{"formula": "SrIrF6", "sg": "C2/m", "xc": "HSE06", "maximum magnitude of the atomic-sphere moment μ(Ir) [μ_B]": 0.54}
{"formula": "ZnGaVO4", "sg": "C2/m", "xc": "HSE06", "maximum magnitude of the atomic-sphere moment μ(V) [μ_B]": 1.55}
{"formula": "MnNiLu2O6", "sg": "P21/c", "xc": "HSE06", "maximum magnitude of the atomic-sphere moment μ(Mn) [μ_B]": 2.70, "maximum magnitude of the atomic-sphere moment μ(Ni) [μ_B]": 1.68}
{"formula": "AgNa2Cs3F9", "sg": "P-3m1", "xc": "HSE06", "maximum magnitude of the atomic-sphere moment μ(Ag) [μ_B]": 0.38, "maximum magnitude of the atomic-sphere moment μ(F) [μ_B]": 0.24}